r2SCAN meta-GGA gives Hf2TaRu (P4/mmm) a formation energy of -0.37 eV/atom.